Simulation summary

According to rev-vdW-DF2, the reaction SiH2I2* → SiH2I* + I* on Si-terminated CoSi2(111) precovered with 6.3 CH2CHCH2 per nm² (1.12 nm² surface supercell) (remark: this method missed its lab check on clean surfaces' barriers; the surface itself rearranges; the search may have missed a lower arrangement of the layer; a lower path may have been missed; no saddle, and the path may rise further) has a proposed-path barrier height above the adsorbed initial state of 2.19 eV and a top of the proposed energy profile, with the gas-phase reactant as the zero of energy of 1.71 eV.
At the rev-vdW-DF2 level, BH3* → BH2* + H* on Ir(111) with 2.5 nm⁻² of preadsorbed N,N'-dimethylacetamidinate (1.61 nm² cell, Me-amd: N,N'-dimethylacetamidinate) (remark: this method missed its lab check on clean surfaces' barriers; no saddle was found on the path; further bonds break past the saddle; the top lies below the separated reactants or products) shows a proposed-path barrier height above the adsorbed initial state of -0.01 eV and an energy at the proposed path's maximum minus that of the non-interacting adsorbed products of -0.04 eV.
According to r2SCAN+rVV10//rev-vdW-DF2, the decomposition of surface-bound AlHCl2 to surface-bound AlCl2 and hydrogen adatom on Co(0001) (remark: the same calculation in rev-vdW-DF2 missed its lab check; a bond is so stretched that an adsorbate may be little more than its pieces; no saddle, as the path falls straight to the products; the top lies below the separated reactants or products) has a proposed-path barrier height above the adsorbed initial state of -0.05 eV.
According to rev-vdW-DF2, the reaction Ru(dmbd)(CO)3* → Ru(CO)3* + dmbd* on Ru(0001) precovered with 3.8 CO per nm² (1.59 nm² cell, dmbd: 2,3-dimethylbutadiene) (remark: this method missed its lab check on clean surfaces' barriers; a ligand is bound by another atom than usual; an adsorbed state may be short-lived; the barrier may be far too high, as the top wasn't joined to the reactant; no saddle, as the path falls straight to the products) has a proposed-path barrier height above the adsorbed initial state of 0.67 eV.
At the optB88-vdW//rev-vdW-DF2 level, the reaction Ni(iPr-dad)* → Ni* + iPr-dad* on Al-terminated Ni2Al3(10-11) (iPr-dad: 1,4-diisopropyl-1,4-diazabutadiene) (remark: the same calculation in rev-vdW-DF2 missed its lab check; the barrier may be far too high, as the top wasn't joined to the reactant; no saddle, as the path falls straight to the products) shows a proposed-path barrier height above the adsorbed initial state of 0.51 eV.
According to rev-vdW-DF2, the reaction AlH3(N(CH3)3)* → AlH3* + N(CH3)3* on Al/Ir-terminated IrAl(110) precovered with 15.6 Ir per nm² (1.02 nm² cell) (remark: this method missed its lab check on clean surfaces' barriers; a bond is so stretched that an adsorbate may be little more than its pieces; an adsorbed state may be short-lived; it may split as it lands; no saddle, and the path may rise further) has a proposed-path barrier height above the adsorbed initial state of 1.86 eV.
At the r2SCAN+rVV10//rev-vdW-DF2 level, the reaction AlH2(Me-amd)* → AlH(Me-amd)* + H* on Al/Sc-terminated Al3Sc(111) (Me-amd: N,N'-dimethylacetamidinate) (remark: the same calculation in rev-vdW-DF2 missed its lab check; no saddle, as the path falls straight to the products; the top lies below the separated reactants or products) shows a proposed-path barrier height above the adsorbed initial state of -0.07 eV.
At the RPBE//rev-vdW-DF2 level, the reaction Ni(CO)* → Ni* + CO* on Ni/Si-terminated NiSi(010) (axes b < a < c) (remark: the surface itself rearranges; no saddle was found on the path; the top lies below the separated reactants or products) shows a proposed-path barrier height above the adsorbed initial state of 0.38 eV.
According to RPBE//rev-vdW-DF2, Si3H8* splitting into SiH3SiH2* and SiH3* on the (112) facet of tetragonal WSi2, Si-terminated, with 9.6 CO per nm² preadsorbed (1.24 nm² surface supercell) (remark: the surface itself rearranges; the layer rearranges into a lower form than its reference; the layer has a lower arrangement that the search missed; counts from the reactant's rearranged layer; the search may have missed a lower arrangement of the layer; may include a further rebuilding of the surface; the layer is metastable; a lower path may have been missed; no saddle, and the path may rise further; the reactant is unbound in this method, so this means little) has a proposed-path barrier height above the adsorbed initial state of 3.04 eV.
At the optB88-vdW//rev-vdW-DF2 level, the elementary step RuCl4* → RuCl3* + Cl* on RuSi(110) (CsCl structure, Ru/Si termination) precovered with 14.4 Si nm⁻² (0.97 nm² surface supercell) (remark: the same calculation in rev-vdW-DF2 missed its lab check on clean surfaces' barriers; no saddle was found on the path; further bonds break past the saddle) shows a proposed-path barrier height above the adsorbed initial state of 2.96 eV and a top of the proposed energy profile, with the gas-phase reactant as the zero of energy of -1.27 eV.
At the r2SCAN+rVV10//rev-vdW-DF2 level, the reaction Ru(chd)(CO)3* → Ru(cyclo[CH2CHCHCHCHCH])(CO)3* + H* on Al-terminated RuAl(100) precovered with 4.3 C2H5 per nm² (1.61 nm² cell, chd: 1,3-cyclohexadiene) (remark: the same calculation in rev-vdW-DF2 missed its lab check on clean surfaces' barriers; the barrier may be too high, as the path starts above the reactants' lowest state; no saddle was found on the path) shows a proposed-path barrier height above the adsorbed initial state of 2.31 eV and a top of the proposed energy profile, with the gas-phase reactant as the zero of energy of 1.49 eV.
According to r2SCAN+rVV10//rev-vdW-DF2, the reaction Zr(CH3O)(MeCp)2(CH2)* → Zr(CH3O)(MeCp)2* + CH2* on Al-terminated D023-ZrAl3(110) (remark: the same calculation in rev-vdW-DF2 missed its lab check; no saddle, and the path may rise further) has a proposed-path barrier height above the adsorbed initial state of 1.18 eV.